| crystal | symmetry | system | measured | method | calculated band gap [eV] |
|---|---|---|---|---|---|
| SrCuCrAs2 | I-4m2 | (100) surface, 6.0 Å film | - | PBEsol+DMFT | 0.00 |
| Ba3In2Bi4 | - | (010) film, about 7 Å thick (on the ordered crystal's own axes), with Ga for the outermost In | - | HSE12s | 0.52 |
| InAlO3 | - | (100) film, about 10 Å thick (on the ordered crystal's own axes), with Se for the outermost O | - | LDA | 1.02 |
| Cu2ZnIn2Se5 | Cm, No. 8 | - | - | HSE06 | 0.73 |
| TiCo6Al5 | Cmmm, No. 65 | (010) face, thickness t = 6.0 Å | - | SOGGA | 0.00 |
| GeSeTe | P3m1 | sheet, 2 layers | - | rMS-RPBEl | 0.00 |
| YCoSn | Pnma | - | - | EV93 | 0.00 |
| Ba2RhNi2 | R-3m, No. 166 | (11-20) face, thickness t = 6.3 Å | - | r2SCAN | 0.00 |
| PtAuCuIn | I-4m2, No. 119 | (100) face, thickness t = 9.9 Å | - | HSE06 | 0.00 |
| In2ZrI6 | R-3, No. 148 | - | - | HISS | 2.18 |
| TaNbVW | F-43m, No. 216 | (110) face, thickness t = 6.7 Å | - | HISS+SOC | 0.00 |
| La3Pt3P2 | Cmcm, No. 63 | (110) face, thickness t = 7.8 Å | - | r2SCAN | 0.00 |
| ordered Cd0.2Hg0.6Zn0.2Se | Imm2, No. 44 | (010) face, thickness t = 8.5 Å | - | r2SCAN | 1.07 |
| TiMo2 | - | (110) film, about 11 Å thick, with Nb for the outermost Ti | - | PBEsol | 0.00 |
| MoIr8 | I4/mmm | - | - | PBEsol+DMFT | 0.00 |
| Al3BP3As | Pmm2, No. 25 | - | - | MS2 | 1.00 |
| BaO | P4_2/mnm, No. 136 | - | BaO (rocksalt, Fm-3m): band gap = 4.0 eV | GW (G0W0 from HSE06) | 3.18 |
| GaAl2PAs2 | Immm, No. 71 | - | - | LDA | 0.00 |
| Ba4N2HBr | R-3m, No. 166 | - | - | TM | 1.00 |
| AgIn2AsSe2 | I-4m2, No. 119 | - | - | HSE06 | 0.57 |
| Ti4Ru5Sn | P4/mmm, No. 123 | (110) face, thickness t = 4.3 Å | - | HSE06 | 0.00 |
| Nb3WMo2 | - | slab cut parallel to the (010) plane, ~8 Å thick ({100} of the parent tetragonal lattice), outermost Mo replaced by Ta | - | HISS | 0.00 |
| Nb5Pd2 | I4/mmm, No. 139 | (100) face, thickness t = 8.2 Å | - | rev-vdW-DF2 | 0.00 |
| Pt5Se7Te3 | Cm | sheet, 2 layers | - | rVV10 | 0.00 |
| Rb2SrSn2Se4 | C2/m | (010) surface, 8.4 Å film | - | HISS | 2.06 |
| Ir2Te3 | Pbcn | - | - | optB88-vdW | 0.00 |
| Ti2Ni2Al | P4/mbm, No. 127 | - | - | HSE12s | 0.00 |
| HgZn2S3 | - | (11-20) film, about 8 Å thick (on the ordered crystal's own axes), with Te for the outermost S | - | HSEsol | 2.61 |
| WVO4 | Pmn21 | - | - | HSE06 | 0.00 |
| In3SnBi | C2/m, No. 12 | (100) face, thickness t = 11.4 Å | - | HSE06 | 0.00 |
| Fe2Pt2PdNi3 | C2/m, No. 12 | - | - | r2SCAN | 0.00 |
| Ca2Rh | Fm-3m | (111) surface, 3.9 Å film | - | HSEsol | 0.00 |